Simulation summary

## YSc3InN5 (space group Cmmm)
r²SCAN+rVV10 results
remark: doubtful: it includes the strain energy of another functional's geometry
ΔE vs. I4mm order: 6.094 meV/atom

## CuLaO4Sr (space group No. 65)
rSCAN results
remark: doubtful: it includes the strain energy of another functional's geometry
ΔE vs. I4mm order: -2.371 meV/atom

## In2N5Sc2Y (space group No. 139)
DFT-PBE results
remark: doubtful: it includes the strain energy of another functional's geometry
ΔE vs. I4mm order: -11.74 meV/atom